Simulation summary

## SrSi<sub>2</sub> (R-3m)
PW91 results
density of states within about 0.2 eV of the Fermi energy: 0.209 states/eV per atom
mean Fermi speed: 4.352 10⁵ m/s

## rutile VO2 (P42/mnm), (001) surface, 4.2 Å film
revPBE results
density of states within about 0.2 eV of the Fermi energy: 0.330 states/eV per atom
spin polarization P close to the Fermi level: 99.14 %
max. atomic spin moment m<sub>s</sub>: 0.810 μB

## AlB2-type YSi<sub>2</sub>(11-20) surface, film 8.1 angstroms in thickness
GGA-PBEsol results
remark: doubtful
density of states within about 0.2 eV of the Fermi energy: 0.289 states/eV per atom

## SrMgCuSb<sub>2</sub>(11-20) surface (P3m1), film 4.4 angstroms in thickness
GGA-PBEsol results
density of states within about 0.2 eV of the Fermi energy: 0.490 states/eV per atom

## InSb, (100)-oriented film, thickness ≈ 12 Å, P substituted for the outermost Sb
rVV10 results
density of states within about 0.2 eV of the Fermi energy: 0.461 states/eV per atom

## TiAl4 (R-3m), (11-20) surface, 4.4 Å film
r²SCAN results
density of states within about 0.2 eV of the Fermi energy: 0.632 states/eV per atom

## Sr3Hg2 (P4/mbm)
r²SCAN+SOC results
remark: doubtful
density of states within about 0.2 eV of the Fermi energy: 0.842 states/eV per atom

## PtSn4-type IrSn<sub>4</sub>(110) surface, film 8.5 angstroms in thickness
RPBE results
remark: doubtful
density of states within about 0.2 eV of the Fermi energy: 0.477 states/eV per atom

## PdAuSn<sub>2</sub>(10-10) surface (P-3m1), film 3.7 angstroms in thickness
r²SCAN results
remark: doubtful: the k-mesh, or the interpolation on it, may be too coarse
density of states within about 0.2 eV of the Fermi energy: 0.512 states/eV per atom

## CuBiOTe(100) surface (P4/nmm), film 4.0 angstroms in thickness
LDA results
density of states within about 0.2 eV of the Fermi energy: 0.130 states/eV per atom

## ordered Hf<sub>0.5</sub>Zr<sub>0.5</sub>N(110) surface (P4/mmm), film 9.0 angstroms in thickness
GGA-PBEsol results
density of states within about 0.2 eV of the Fermi energy: 0.407 states/eV per atom

## ordered Hg<sub>0.5</sub>Cd<sub>0.5</sub>(11-20) surface (R-3m), film 7.1 angstroms in thickness
GGA-PBEsol results
density of states within about 0.2 eV of the Fermi energy: 0.316 states/eV per atom

## B2CTe (R3m), sheet, 3 layers
r²SCAN+rVV10+SOC results
density of states within about 0.2 eV of the Fermi energy: 0.220 states/eV per atom

## Zr<sub>2</sub>CN (C2/m)
GGA-PBE results
density of states within about 0.2 eV of the Fermi energy: 0.264 states/eV per atom

## Cu<sub>2</sub>Sb, (100)-oriented film, ~8 Å thick
LDA results
density of states within about 0.2 eV of the Fermi energy: 0.389 states/eV per atom

## NaIn (Fd-3m), (001) surface, 9.3 Å film
GGA-PBEsol results
density of states within about 0.2 eV of the Fermi energy: 0.537 states/eV per atom

## MnRhP<sub>4</sub>(110) surface (P2/m), film 4.8 angstroms in thickness
r²SCAN results
remark: doubtful
density of states within about 0.2 eV of the Fermi energy: 0.252 states/eV per atom

## TiNb<sub>2</sub>Al<sub>9</sub>(100) surface (C2/m), film 6.8 angstroms in thickness
LDA results
density of states within about 0.2 eV of the Fermi energy: 0.648 states/eV per atom

## 4H-Ag(0001) surface, film 16.3 angstroms in thickness
SCC-DFTB (tight binding) results
density of states within about 0.2 eV of the Fermi energy: 0.339 states/eV per atom

## alpha-AgF<sub>2</sub> (Pbca), freestanding sheet, 4-layer slab
LDA results
density of states within about 0.2 eV of the Fermi energy: 0.575 states/eV per atom

## Fe2Si (I4/mmm), (001) surface, 17.6 Å film
r²SCAN results
density of states within about 0.2 eV of the Fermi energy: 0.713 states/eV per atom
spin polarization P close to the Fermi level: -37.11 %
max. atomic spin moment m<sub>s</sub>: 2.570 μB

## TaMoSe<sub>4</sub> (Cm)
r²SCAN+rVV10 results
density of states within about 0.2 eV of the Fermi energy: 0.505 states/eV per atom

## orthorhombic WP<sub>2</sub>(010) surface, film 22.4 angstroms in thickness
RPBE results
density of states within about 0.2 eV of the Fermi energy: 0.280 states/eV per atom

## RuRhGa<sub>2</sub> (Fm-3m)
GGA-PBE results
density of states within about 0.2 eV of the Fermi energy: 0.280 states/eV per atom
mean Fermi speed: 7.804 10⁵ m/s

## Ru2GaBi (P21), (001) surface, 5.1 Å film
GGA-PBE results
density of states within about 0.2 eV of the Fermi energy: 0.647 states/eV per atom

## TaSn<sub>2</sub>S<sub>5</sub>Se (Cm)
GGA-PBE results
density of states within about 0.2 eV of the Fermi energy: 0.211 states/eV per atom

## Nb<sub>5</sub>Te<sub>4</sub> (I4/m)
GGA-PBEsol results
density of states within about 0.2 eV of the Fermi energy: 0.589 states/eV per atom

## TaCo<sub>3</sub>, (0001)-oriented film, thickness ≈ 10 Å, Ag substituted for the outermost Co
GGA-PBE results
density of states within about 0.2 eV of the Fermi energy: 0.651 states/eV per atom
spin polarization P close to the Fermi level: -33.01 %
max. atomic spin moment m<sub>s</sub>: 0.517 μB

## HfZr, (11-20) film, about 10 Å thick, with Li for the outermost Hf
AM05 results
density of states within about 0.2 eV of the Fermi energy: 1.122 states/eV per atom

## TiSi(100) surface (Cmmm), film 9.1 angstroms in thickness
LDA results
remark: doubtful
density of states within about 0.2 eV of the Fermi energy: 0.776 states/eV per atom

## TaNbMo<sub>3</sub>(11-20) surface (R3m), film 9.1 angstroms in thickness
GGA-PBE results
density of states within about 0.2 eV of the Fermi energy: 0.772 states/eV per atom

## PtNiSi<sub>2</sub>(010) surface (Pmc2<sub>1</sub>), film 5.8 angstroms in thickness
r²SCAN results
density of states within about 0.2 eV of the Fermi energy: 0.609 states/eV per atom